Q: What does r²SCAN give for Ag2ZnSi2 (space group No. 12)?
A: The bulk modulus is 85 GPa.

Q: What does r²SCAN give for RhCo5Ni2(100) (space group No. 59) (10.1 Å thick film)?
A: The work function is 4.9 eV.